Calculated properties

Crystal  Case  Functional  Remark  Result
Ru(0001), with a quarter layer of O in hcp hollows (2×2)  Cl atom (in Cl2Ge; bonded to Ge, and to Ru of the surface) of reacted GeCl4 (split into Cl2Ge (on O and Ru) and 2 × Cl (on Ru)), coverage 0.99 per nm²  PBEsol ΔSCF on r2SCAN+rVV10 geometries  not checked against measurements; other products may be lower  core-level Cl 2p3/2 binding-energy shift (relative to Cl bonded to Ge in gaseous GeCl4, after adding the adsorbate-free surface's work function) -2.95 eV
α-cristobalite SiO2(101) slab with single (Q3) silanols at a coverage of 4.9 nm⁻²  Cl atom (in Cl2HHfO2; bonded to Hf; one of 2 alike) of the adsorbed product of the step O-HfCl3* + H2O2 → O-HfCl2(OOH)* + HCl (earlier: HfCl4 binds at O-H and loses Cl as HCl), surface coverage 0.61 nm⁻²  r2SCAN ΔSCF on r2SCAN+rVV10 geometries  not checked against measurements; the product may have lower forms  core-level Cl 2p3/2 binding-energy shift (relative to Cl bonded to Hf in gaseous HfCl4) -1.32 eV; initial-state part of the Cl 2p3/2 shift (relative to Cl bonded to Hf in gaseous HfCl4) -0.81 eV; final-state (screening) part of the Cl 2p3/2 shift (relative to Cl bonded to Hf in gaseous HfCl4) -0.51 eV
pristine Cu(111)  Cl atom (in ClH2Si; bonded to Si) of reacted SiH3Cl (split into ClH2Si (on Cu) and H (on Cu)), surface coverage 1.14 nm⁻²  r2SCAN ΔSCF on r2SCAN+rVV10 geometries  not checked against measurements; other products may be lower  core-level Cl 2p3/2 binding-energy shift (relative to Cl bonded to Si in gaseous SiH3Cl, after adding the adsorbate-free surface's work function) -2.52 eV; initial-state part of the Cl 2p3/2 shift (relative to Cl bonded to Si in gaseous SiH3Cl, after adding the adsorbate-free surface's work function) 0.41 eV; final-state (screening) part of the Cl 2p3/2 shift (relative to Cl bonded to Si in gaseous SiH3Cl, after adding the adsorbate-free surface's work function) -2.93 eV
hydroxylated monoclinic HfO2 (-111) facet with 2.3 terminal OH and 2.3 μ-OH groups per nm²  Cl atom (in Cl5Si2; bonded to Si, and to Hf of the surface; one of 2 alike) of reacted Si2Cl6 (split into Cl5Si2 (on Hf and O) and Cl (on Hf)), surface coverage 0.76 nm⁻²  PBEsol ΔSCF on r2SCAN+rVV10 geometries  not checked against measurements; other products may be lower  core-level Cl 2p3/2 binding-energy shift (relative to Cl bonded to Si in gaseous Si2Cl6) -1.62 eV
unpassivated silicon (100) in the p(2×2) tilted-dimer structure  Cl atom (in AlCl2; bonded to Al; one of 2 alike) of reacted AlMeCl2 (split into AlCl2 (on Si) and CH3 (on Si)), surface coverage 0.85 nm⁻²  HSE06 ΔSCF on r2SCAN+rVV10 geometries  not checked against measurements; other products may be lower  core-level Cl 2p3/2 binding-energy shift (relative to Cl bonded to Al in gaseous AlMeCl2) -1.33 eV
AlN(0001) with 0.75 F per top-layer Al atom  Cl atom (bonded to Al of the surface) of reacted SiCl4 (split into Cl3Si (on F) and Cl (on Al)), surface coverage 1.00 nm⁻²  PBEsol ΔSCF on r2SCAN+rVV10 geometries  not checked against measurements; the slab has an unscreened polarization field; other products may be lower  core-level Cl 2p3/2 binding-energy shift (relative to Cl bonded to Si in gaseous SiCl4) -1.07 eV
GaAs(110) (clean surface)  Cl atom (bonded to Ga of the surface) of reacted SiCl4 (split into Cl3Si (on As) and Cl (on Ga)), surface coverage 0.74 nm⁻²  HSE06 ΔSCF on r2SCAN+rVV10 geometries  not checked against measurements; other products may be lower  core-level Cl 2p3/2 binding-energy shift (relative to Cl bonded to Si in gaseous SiCl4) -3.90 eV
pristine W(110)  Cl atom (bonded to 3 W of the surface) of reacted HCl (split into Cl (on W) and H (on W)), surface coverage 0.88 nm⁻²  PBEsol ΔSCF on r2SCAN+rVV10 geometries  not checked against measurements; other products may be lower  core-level Cl 2p3/2 binding-energy shift (relative to Cl bonded to H in gaseous HCl, after adding the adsorbate-free surface's work function) -2.81 eV
pristine Ta(110)  Cl atom (bonded to 3 Ta of the surface) of reacted HCl (split into Cl (on Ta) and H (on Ta)), surface coverage 0.81 nm⁻²  r2SCAN ΔSCF on r2SCAN+rVV10 geometries  not checked against measurements; other products may be lower  core-level Cl 2p3/2 binding-energy shift (relative to Cl bonded to H in gaseous HCl, after adding the adsorbate-free surface's work function) -2.71 eV; initial-state part of the Cl 2p3/2 shift (relative to Cl bonded to H in gaseous HCl, after adding the adsorbate-free surface's work function) 1.55 eV; final-state (screening) part of the Cl 2p3/2 shift (relative to Cl bonded to H in gaseous HCl, after adding the adsorbate-free surface's work function) -4.26 eV
β-Si3N4 (0001) facet functionalized with NH2 at 6.0/nm² and NH at 6.0/nm²  Cl atom (in C2H6ClSi; bonded to Si; accepting an H bond from N) of the adsorbed product of the step N-H* + SiMe3Cl → N-SiMe2Cl* + CH4, surface coverage 0.67 nm⁻²  PBEsol ΔSCF on r2SCAN+rVV10 geometries  not checked against measurements; the product may have lower forms  core-level Cl 2p3/2 binding-energy shift (relative to Cl bonded to Si in gaseous SiMe3Cl) -1.60 eV
bare w-ZnO(10-10)  Cl atom (in Cl2Hf; bonded to Hf, and to Zn of the surface; one of 2 alike) of the adsorbed product of the step HfCl3* → HfCl2* + Cl* (earlier: HfCl4 dissociates at its bond to Cl), surface coverage 0.75 nm⁻²  r2SCAN ΔSCF on r2SCAN+rVV10 geometries  not checked against measurements; the product may have lower forms  core-level Cl 2p3/2 binding-energy shift (relative to Cl bonded to Hf in gaseous HfCl4) -2.04 eV; initial-state part of the Cl 2p3/2 shift (relative to Cl bonded to Hf in gaseous HfCl4) -0.75 eV; final-state (screening) part of the Cl 2p3/2 shift (relative to Cl bonded to Hf in gaseous HfCl4) -1.29 eV
clean CoSi2(111) surface with Si–Co–Si trilayer termination  Cl atom (in Cl3Ta; bonded to Ta, and to Co and Si of the surface) of reacted TaCl5 (split into Cl3Ta (on Co and Si), Cl (on Si) and Cl (on Co and Si)), surface coverage 0.91 nm⁻²  r2SCAN ΔSCF on r2SCAN+rVV10 geometries  not checked against measurements; other products may be lower  core-level Cl 2p3/2 binding-energy shift (relative to Cl bonded to Ta in gaseous TaCl5, the mean over its unlike such atoms, after adding the adsorbate-free surface's work function) -1.31 eV; initial-state part of the Cl 2p3/2 shift (relative to Cl bonded to Ta in gaseous TaCl5, the mean over its unlike such atoms, after adding the adsorbate-free surface's work function) 1.33 eV; final-state (screening) part of the Cl 2p3/2 shift (relative to Cl bonded to Ta in gaseous TaCl5, the mean over its unlike such atoms, after adding the adsorbate-free surface's work function) -2.64 eV
pristine Mo(110)  Cl atom (bonded to 3 Mo of the surface; one of 2 alike) of the adsorbed product of the step MoO2Cl* → MoO2* + Cl* (earlier: MoO2Cl2 dissociates at its bond to Cl), surface coverage 0.89 nm⁻²  r2SCAN ΔSCF on r2SCAN+rVV10 geometries  not checked against measurements; the product may have lower forms  core-level Cl 2p3/2 binding-energy shift (relative to Cl bonded to Mo in gaseous MoO2Cl2, after adding the adsorbate-free surface's work function) -2.50 eV; initial-state part of the Cl 2p3/2 shift (relative to Cl bonded to Mo in gaseous MoO2Cl2, after adding the adsorbate-free surface's work function) 0.33 eV; final-state (screening) part of the Cl 2p3/2 shift (relative to Cl bonded to Mo in gaseous MoO2Cl2, after adding the adsorbate-free surface's work function) -2.83 eV
Ir(111)-(2×2) with 0.25 ML of O in fcc sites  Cl atom (bonded to Si; one of 3 alike) of intact adsorbed SiCl4, surface coverage 0.98 nm⁻²  r2SCAN ΔSCF on r2SCAN+rVV10 geometries  not checked against measurements; at best metastable, as a reacted form is lower  core-level Cl 2p3/2 binding-energy shift (relative to Cl bonded to Si in gaseous SiCl4, after adding the adsorbate-free surface's work function) -0.88 eV; initial-state part of the Cl 2p3/2 shift (relative to Cl bonded to Si in gaseous SiCl4, after adding the adsorbate-free surface's work function) 0.68 eV; final-state (screening) part of the Cl 2p3/2 shift (relative to Cl bonded to Si in gaseous SiCl4, after adding the adsorbate-free surface's work function) -1.56 eV
InGaZnO4 (amorphous, 6.9 surface OH per nm²)  Cl atom (in AlClHO; bonded to Al) of the adsorbed product of the step O-AlCl2* + H2O → O-AlCl(OH)* + HCl (earlier: AlCl3 monomer binds at O-H and loses Cl as HCl), surface coverage 0.86 nm⁻²  PBEsol ΔSCF on r2SCAN+rVV10 geometries  not checked against measurements; one small patch, and a learned potential made the glass; the surface is metastable, as it has a lower form; the product may have lower forms  core-level Cl 2p3/2 binding-energy shift (relative to Cl bonded to Al in gaseous AlCl3) -2.89 eV
amorphous Al2O3 with 7.2 OH per nm²  Cl atom (bonded to Si; Cl-Si 2.18 Å; one of 2 alike) of intact adsorbed SiCl4, coverage 0.90 per nm²  HSE06 ΔSCF on r2SCAN+rVV10 geometries  not checked against measurements; one small patch, and a learned potential made the glass; the surface is metastable, as it has a lower form; a bond of the surface opens  core-level Cl 2p3/2 binding-energy shift (relative to Cl bonded to Si in gaseous SiCl4) -2.75 eV
clean NiSi(010) slab (Miller indices referred to the Pnma cell with b shortest)  Cl atom (bonded to Si of the surface) of adsorbed atomic Cl, surface coverage 0.89 nm⁻²  PBEsol ΔSCF on r2SCAN+rVV10 geometries  not checked against measurements; the thin slab distorts; the surface is metastable, as it has a lower form  core-level Cl 2p3/2 binding-energy shift (relative to Cl bonded to H in gaseous HCl, after adding the adsorbate-free surface's work function) -3.98 eV
pristine Rh(111)  Cl atom (bonded to Ta) of intact adsorbed TaCl5, surface coverage 1.01 nm⁻²  RPBE ΔSCF on r2SCAN+rVV10 geometries  not checked against measurements; a charge-transfer final state, so the main line may lie higher  core-level Cl 2p3/2 binding-energy shift (relative to Cl bonded to Ta in gaseous TaCl5, 2.27 Å from its heavy neighbour, after adding the adsorbate-free surface's work function) -3.34 eV
O/TiN(111) (1 ML in bulk-continuation N sites, 1/3 of the O present as OH)  Cl atom (bonded to Ti of the surface) of reacted ClF3 (split into Cl (on Ti), 2 × F (on Ti) and HF (with H from the slab, with no bond to the surface)), surface coverage 1.08 nm⁻²  r2SCAN ΔSCF on r2SCAN+rVV10 geometries  not checked against measurements; an idealized termination; other products may be lower  core-level Cl 2p3/2 binding-energy shift (relative to Cl bonded to 3 F in gaseous ClF3, after adding the adsorbate-free surface's work function) -11.50 eV; initial-state part of the Cl 2p3/2 shift (relative to Cl bonded to 3 F in gaseous ClF3, after adding the adsorbate-free surface's work function) -8.39 eV; final-state (screening) part of the Cl 2p3/2 shift (relative to Cl bonded to 3 F in gaseous ClF3, after adding the adsorbate-free surface's work function) -3.11 eV
pristine Al(111)  Cl atom (in Cl3Si; bonded to Si; one of 2 alike) of reacted SiCl4 (split into Cl3Si (on Al) and Cl (on Al)), surface coverage 0.91 nm⁻²  PBEsol ΔSCF on r2SCAN+rVV10 geometries  not checked against measurements; other products may be lower  core-level Cl 2p3/2 binding-energy shift (relative to Cl bonded to Si in gaseous SiCl4, after adding the adsorbate-free surface's work function) -3.26 eV
Si0.5Ge0.5(100)-(2×1) with the dangling bond of every dimer atom saturated by one H  Cl atom (bonded to Si of the surface) of reacted ClF3 (split into Cl (on Si) and 3 × F (on Si)), surface coverage 0.82 nm⁻²  r2SCAN ΔSCF on r2SCAN+rVV10 geometries  not checked against measurements; one random arrangement of the alloy; other products may be lower  core-level Cl 2p3/2 binding-energy shift (relative to Cl bonded to 3 F in gaseous ClF3) -9.02 eV; initial-state part of the Cl 2p3/2 shift (relative to Cl bonded to 3 F in gaseous ClF3) -6.36 eV; final-state (screening) part of the Cl 2p3/2 shift (relative to Cl bonded to 3 F in gaseous ClF3) -2.66 eV
pristine Pt(111)  Cl atom (in Cl2MoO; bonded to Mo; one of 2 alike) of the adsorbed product of the step MoO2Cl2 → MoOCl2* + O*, surface coverage 0.94 nm⁻²  RPBE ΔSCF on r2SCAN+rVV10 geometries  not checked against measurements; the program warned about the relaxation's electronic state; the product may have lower forms  core-level Cl 2p3/2 binding-energy shift (relative to Cl bonded to Mo in gaseous MoO2Cl2, after adding the adsorbate-free surface's work function) -2.94 eV
RuAl(110) (clean surface)  Cl atom (bonded to Al and 2 Ru of the surface) of reacted HCl (split into Cl (on Al and Ru) and H (on Ru)), surface coverage 1.00 nm⁻²  PBEsol ΔSCF on r2SCAN+rVV10 geometries  not checked against measurements; other products may be lower  core-level Cl 2p3/2 binding-energy shift (relative to Cl bonded to H in gaseous HCl, after adding the adsorbate-free surface's work function) -3.70 eV
bare C54-phase TiSi2(001)  Cl atom (bonded to Al, and to Ti of the surface) of intact adsorbed AlMe2Cl, surface coverage 0.64 nm⁻²  RPBE ΔSCF on r2SCAN+rVV10 geometries  not checked against measurements; the thin slab distorts; the surface is metastable, as it has a lower form; at best metastable, as a reacted form is lower  core-level Cl 2p3/2 binding-energy shift (relative to Cl bonded to Al in gaseous AlMe2Cl, after adding the adsorbate-free surface's work function) -2.23 eV